Simulation summary

[B3LYP] tetragonal AlBP2 (No. 115), biaxially strained by -0.5% in the (001) plane: computed minimum direct band gap = 2.260 eV
[BEEF-vdW] hexagonal RbIBr2 (No. 194) (remark: doubtful: it relaxed to a cell whose proportions differ from the given one's by over 8%; without LO-TO splitting): maximum zone-center phonon frequency (no LO-TO splitting) = 190 1/cm
[DFT-r2SCAN] MgTlO6I (P312), at 4 GPa (remark: without LO-TO splitting): maximum zone-center phonon frequency (no LO-TO splitting) = 730 1/cm
[PBEsol+D3(BJ)] monoclinic CdAuI3 (No. 12) (remark: without LO-TO splitting): maximum zone-center phonon frequency (no LO-TO splitting) = 161 1/cm